DFT results

Task: estimate the ωB97M-V/C-PCM//B3LYP-D4 result for Zr–O bond cleavage in the zirconium silicate cluster model Zr(OH)3–OSi(OH)3 by HF with H3O⁺ in aqueous solution (route starting with metal binding of the new group, in 1 M pre-associated etchant with 3 extra explicit solvent waters) (remark: this method missed its lab check; includes the metal's uptake of water; the metal may hold too few waters; forms with a further bridge, which can be much lower, were left out).
Answer: G(reactant complex) − G(separated reactants) at 25 °C -91.5 kJ/mol, Gibbs free energy of the first transition state (Zr-F bond formation) relative to the separated reactants at 25 °C -61.6 kJ/mol, relative free energy ΔG of IM1 at 25 °C (bond still intact, new ligand other than water at the metal centre, separated reactants taken as zero) -150.8 kJ/mol, Gibbs free energy of TS2 (2 H transfers) relative to the separated reactants at 25 °C -98.0 kJ/mol, free energy of intermediate 2, with the bond unbroken and a new non-aqua ligand on the metal centre, relative to the isolated reactants at 25 °C -112.8 kJ/mol and ΔG‡ for Zr-O bond cleavage via TS3 measured from the separated reactants at 25 °C -60.4 kJ/mol

Q: What does LC-ωPBE-D3(BJ)/SMD//B3LYP-D4 give for the oxidation in water of the germanium–hydrogen bond of GeH(GeH3)2-H, a cluster representing germanium, by Cl2 (3 further explicit waters, etchant at 1 mol/L) (remark: this method missed its lab check)?
A: The G(reactant complex) − G(separated reactants) at 25 °C is 33.8 kJ/mol and the ΔG of the product complex vs. separated reactants (25 °C) is -285.2 kJ/mol.

Q: What does ωB97M-V/SMD//B3LYP-D4 give for the F⁻ pathway for Si–N cleavage of the SiO_xN_y model cluster Si(OSiH3)3-NHSiH3 in water (3 added explicit waters, c(etchant) = 1 mol/L, along the associative path) (remark: this method missed its lab check)?
A: The G(reactant complex) − G(separated reactants) at 25 °C is 28.1 kJ/mol, the ΔG‡(TS1) vs. separated reactants (Si–O formation + H transfer, 25 °C) is 74.3 kJ/mol, the free energy of intermediate 1 (adduct) at 25 °C with respect to the separated reactants is 62.2 kJ/mol, the Gibbs free energy of TS2 (2 H transfers) relative to the separated reactants at 25 °C is 83.8 kJ/mol, the second-intermediate free energy referenced to the free reactants (adduct, 25 °C) is 30.7 kJ/mol and the Gibbs free energy of TS3 (Si-F bond formation) relative to the separated reactants at 25 °C is 64.5 kJ/mol.

Task: estimate the ωB97M-V/C-PCM//B3LYP-D4 result for the breaking of the Y-O bond in a cluster model of Y2O3, Y(OH)F(H2O)-OY(OH)2(H2O), on reaction with OH⁻ in the aqueous phase (1 M etchant, +3 explicit H2O, hydrolytic cleavage) (remark: this method missed its lab check; includes the metal's uptake of water; the metal may hold too few waters; forms with a further bridge, which can be much lower, were left out).
Answer: G(reactant complex) − G(separated reactants) at 25 °C -157.5 kJ/mol, Gibbs free energy of activation for Y–O bond cleavage at 25 °C relative to the separated reactants -104.3 kJ/mol and ΔG of the product complex vs. separated reactants (25 °C) -97.4 kJ/mol

Task: estimate the LC-ωPBE-D3(BJ)/SMD//B3LYP-D4 result for the reaction Si(SiH3)(OH)2-SiH3 + NH2O⁻ (Si-Si cleavage, aqueous, Si cluster model) (3 added explicit waters, c(etchant) = 1 mol/L, along the associative path) (remark: this method missed its lab check).
Answer: G(reactant complex) − G(separated reactants) at 25 °C -24.1 kJ/mol, Gibbs free energy of the first transition state (Si-O bond formation) relative to the separated reactants at 25 °C 9.7 kJ/mol, free energy of intermediate 1 (adduct) at 25 °C with respect to the separated reactants -1.7 kJ/mol, ΔG_TS2 (Si-Si breaking, T = 25 °C, relative to the free reactants) 15.0 kJ/mol, ΔG(separated reactants → Int2) at 25 °C, with the bond cleaved and a new substituent on the central atom 2.7 kJ/mol and free energy of the third activated complex (H transfer) relative to the sum of the individual reactant free energies at 25 °C 3.4 kJ/mol

Task: estimate the ωB97M-V/C-PCM//B3LYP-D4 result for the aqueous oxidation of the Si-As bond of SiH2(OH)-AsH2 (a cluster model of arsenic-doped silicon) by peracetic acid (3 more waters included explicitly, 1 mol dm⁻³ etchant, oxidation proceeds stepwise) (remark: this method missed its lab check).
Answer: G(reactant complex) − G(separated reactants) at 25 °C 22.8 kJ/mol, Gibbs energy of the first transition state relative to the separated reactants (As-O forms and O-O breaks, 25 °C) 98.3 kJ/mol, Gibbs energy of the first intermediate relative to the separated reactants (with the bond whole after the oxidant has split, 25 °C) -210.2 kJ/mol, ΔG‡(TS2) with respect to the separated reactants for Si–O bond formation at 25 °C -190.4 kJ/mol, Gibbs energy of the second intermediate relative to the separated reactants (adduct after the oxidant has split, 25 °C) -229.9 kJ/mol and ΔG‡ for Si-As bond cleavage via TS3 measured from the separated reactants at 25 °C -215.9 kJ/mol

Task: estimate the ωB97M-V/SMD//B3LYP-D4 result for the cleavage of the Sn–O bond by HBr in water for the Sn(OH)3-OSn(OH)3 cluster model of SnO2 (route starting with metal binding of the new group, in 1 M pre-associated etchant with 3 extra explicit solvent waters) (remark: this method missed its lab check; includes the metal's uptake of water; the metal may hold too few waters; forms with a further bridge, which can be much lower, were left out).
Answer: G(reactant complex) − G(separated reactants) at 25 °C -89.9 kJ/mol, ΔG‡(TS1) vs. separated reactants (Sn–Br formation + H transfer, 25 °C) -69.5 kJ/mol, Gibbs free energy of the intermediate (bond intact, new non-water ligand on the metal) relative to the separated reactants at 25 °C -133.4 kJ/mol, ΔG_TS2 relative to the free reactants (Sn-O breaking, T = 25 °C) -84.4 kJ/mol and ΔG of the product complex vs. separated reactants (25 °C) -87.2 kJ/mol

Q: What does r2SCAN-D4/SMD//B3LYP-D4 give for the rupture of the Al–O linkage of Al(OH)2(H2O)–OSi(OH)3 (a molecular model of aluminum silicate) on reaction with NH3 in water (1 M etchant, 3 more waters treated explicitly, bond from the metal to the incoming group forms first) (remark: this method missed its lab check; includes the metal's uptake of water; the metal may hold too few waters; forms with a further bridge, which can be much lower, were left out)?
A: The G(reactant complex) − G(separated reactants) at 25 °C is -46.2 kJ/mol, the Gibbs free energy of the first transition state (Al-N bond formation) relative to the separated reactants at 25 °C is 3.6 kJ/mol, the relative free energy ΔG of IM1 at 25 °C (bond still intact, new ligand other than water at the metal centre, separated reactants taken as zero) is -22.1 kJ/mol, the Gibbs free energy of TS2 (2 H transfers) relative to the separated reactants at 25 °C is 2.2 kJ/mol, the free energy of intermediate 2, with the bond unbroken and a new non-aqua ligand on the metal centre, relative to the isolated reactants at 25 °C is -7.3 kJ/mol and the ΔG‡ for Al-O bond cleavage via TS3 measured from the separated reactants at 25 °C is 5.5 kJ/mol.

Task: estimate the LC-ωPBE-D3(BJ)/SMD//B3LYP-D4 result for the reaction of water with Si(OH)3-OGe(OH)3 (SiGe oxide cluster model) that breaks the Si–O bond in aqueous solution (neat H₂O, associative path, 3 added explicit H₂O) (remark: this method missed its lab check).
Answer: G(reactant complex) − G(separated reactants) at 25 °C 3.6 kJ/mol, free energy of intermediate 1 (adduct) at 25 °C with respect to the separated reactants 53.8 kJ/mol, Gibbs free energy of TS2 (2 H transfers) relative to the separated reactants at 25 °C 76.7 kJ/mol, second-intermediate free energy referenced to the free reactants (adduct, 25 °C) 68.2 kJ/mol, ΔG(INT3, adduct) vs. separated reactants at 25 °C 63.4 kJ/mol and ΔG of the product complex vs. separated reactants (25 °C) 15.9 kJ/mol

Q: What does ωB97M-V/C-PCM//B3LYP-D4 give for the reaction Si(SiH3)(OH)2-SiH3 + H2F3⁻ (Si-Si cleavage, aqueous, Si cluster model) (3 added explicit waters, c(etchant) = 1 mol/L, along the associative path) (remark: this method missed its lab check)?
A: The G(reactant complex) − G(separated reactants) at 25 °C is 15.7 kJ/mol, the free energy of activation from the separated reactants to the first transition state at 25 °C (Si–F bond formation with 3 hydrogen transfers) is 51.4 kJ/mol, the ΔG(INT) vs. separated reactants (adduct, 25 °C) is 34.3 kJ/mol, the Gibbs energy at 25 °C of the second activated complex (Si–Si bond scission and 4 hydrogen transfers) taking the separated reactants as zero is 51.4 kJ/mol and the ΔG of the product complex vs. separated reactants (25 °C) is -118.5 kJ/mol.

Task: estimate the PBE0-D3(BJ)/SMD//B3LYP-D4 result for acid hydrolysis of the Si–O bond in the SiO2 cluster model Si(OH)3-OSiH3 by aqueous H3O⁺ (2 added explicit waters, c(etchant) = 1 mol/L, along the associative path) (remark: this method missed its lab check; probably too high, as the hydronium must stay beside the bond).
Answer: G(reactant complex) − G(separated reactants) at 25 °C 18.2 kJ/mol, ΔG‡(TS1) vs. separated reactants (Si–O formation + H transfer, 25 °C) 82.0 kJ/mol, ΔG(INT) vs. separated reactants (adduct, 25 °C) 75.6 kJ/mol, ΔG_TS2 (Si-O breaking + H transfer, T = 25 °C, relative to the free reactants) 81.8 kJ/mol and ΔG of the product complex vs. separated reactants (25 °C) 43.6 kJ/mol

Task: estimate the ωB97M-V/C-PCM//B3LYP-D4 result for aqueous-phase Si–C bond cleavage by H2O in a SiF3-CH3 cluster model of low-k organosilicate glass (no further explicit waters, etchant at 1 mol/L, direct path with no adduct) (remark: this method missed its lab check).
Answer: G(reactant complex) − G(separated reactants) at 25 °C 12.5 kJ/mol, Gibbs energy of the transition state relative to the separated reactants (Si-O forms, Si-C breaks and H transfer, 25 °C) 195.4 kJ/mol and ΔG of the product complex vs. separated reactants (25 °C) -63.9 kJ/mol